Calculated properties

* (0001) face of 4H-SiC with one hydrogen atom bonded to every surface silicon atom, etch step (*C)2Si(OH)2 + H2O(g) + H2O(g) → (*C)Si(OH)3 + *CH + H2O(g) (H2O breaking the Si-C back bond, with a second H2O as the proton's relay; once the site has reacted with 1 H2O), 0.98 nm² cell: r2SCAN+rVV10 (remark: this method missed its lab check on barriers; a higher saddle may lie on the way; on the hexagonally stacked one of this polytype's two terraces) activation barrier (from the adsorbed state) 2.74 eV, transition-state energy (relative to the separated reactants) 1.72 eV, reverse barrier (from the adsorbed products) 2.81 eV
* In-Ga-Zn oxide (amorphous, 2:3:1 metal atomic ratio), O atom (bonded to 2 In and 1 Zn; 3.97 Å from the defect) at an O vacancy holding two H (charge +2; as one H on metal and a hydroxyl; the missing O was bonded to 1 In and 2 Ga; nearest metals Ga at 1.9 Å, In at 1.9 Å, Ga at 3.1 Å, Ga at 3.2 Å and Ga at 3.6 Å): DFT-r2SCAN (remark: not checked against measurements; a learned potential made the glass; includes a lasting rearrangement of the glass; without the cell's charged background, about 0.2 eV higher per unit of positive charge; with the core hole its sign may differ) initial-state O 1s binding-energy shift (relative to its element's mean in the defect-free film) -0.35 eV, initial-state O 1s binding-energy shift (relative to the same atom without the defect) -0.22 eV
* clean (2×2)-reconstructed InP(111)A surface, neutral Zn atom on In's site, 1.80 nm² cell: rev-vdW-DF2//r2SCAN+rVV10 (remark: r2SCAN+rVV10 missed its lab check; a carrier lies partly on the slab's underside) segregation energy from the fifth atomic layer to the top atomic layer (negative if favourable) -0.01 eV, segregation energy from the fifth atomic layer to the third atomic layer (negative if favourable) -0.02 eV
* InGaZnO4 (indium gallium zinc oxide) in P2/m, N_O-N_O complex, Ga and Zn ordered in rows, charge +1, spin 1/2, on the O site with 2 Ga and 2 Zn at a mean 1.99 Å and the O site with 2 Ga and 2 Zn at a mean 1.99 Å, about C2h symmetry, nucleus: In with 6 O at 2.17 to 2.22 Å, 5.34 Å from the atom with the most spin, mean of 4 alike: DD-PBE0 on HSE06 geometries quadrupole coupling eQVzz/h of ¹¹⁵In 135 MHz, net spin on the atom (in its Voronoi cell) 0.000 electrons
* Ga2O3 (gallium sesquioxide) in R-3c, corundum-type structure, in shear on (0001) along [-1100], other stresses relaxed: DFT-r2SCAN (remark: past the first instability in r2SCAN) distance between the Ga-O neighbours that the load stretches most (at 17.5% shear strain) 2.395 Å, distance between the Ga-O neighbours that the load stretches most (at 21% shear strain) 2.487 Å, distance between the Ga-O neighbours that the load stretches most (at 22.8% shear strain) 2.541 Å, distance between the Ga-O neighbours that the load stretches most (at 24.5% shear strain) 2.592 Å
* alpha-quartz silicon(IV) oxide in P3221, Al_Si-As_Si complex, net spin 0 μB at charge 0 and 1 μB at charge -1: r2SCAN + one-dimensional multiphonon theory with HSE06 coupling (remark: one charge is never the lowest (negative U); the carrier changes its orbital on the way; from an extrapolated curve; such values missed their lab check badly, and real capture can be far faster) direct multiphonon capture cross-section at 300 K (electron capture at charge 0) 8.9e-15 cm²
* a Ge dangling bond (backed by two Si and one Ge) near the interface of SiO2 on relaxed Si0.5Ge0.5(001), 0.9 Å into the Si0.5Ge0.5 from interface 1, total charge 0, reaction: Ge• + HCl → Ge-Cl + H: r2SCAN+rVV10 (remark: one path at one site in one model; the released atom ends up bonded, not free; an end point may not be fully relaxed; the path dips below its start; not checked against measurements) energy of the initial state relative to the neutral dangling bond alone and HCl in the gas 0.52 eV
* 2×1-reconstructed Si(100) slab with both atoms of every dimer singly Cl-terminated, F atom (bonded to Si of the surface; 2.0 Å below the adsorbate-free surface's top heavy atom) of reacted SF4 (split into F2S (with no bond to the surface) and 2 × F (on Si)), coverage 0.85 per nm²: r2SCAN ΔSCF on r2SCAN+rVV10 geometries (remark: not checked against measurements; other products may be lower) core-level F 1s binding-energy shift (relative to F bonded to S in gaseous SF4, a mean over 4 such atoms) -2.83 eV, initial-state part of the F 1s shift (relative to F bonded to S in gaseous SF4, a mean over 4 such atoms) -0.50 eV, final-state (screening) part of the F 1s shift (relative to F bonded to S in gaseous SF4, a mean over 4 such atoms) -2.33 eV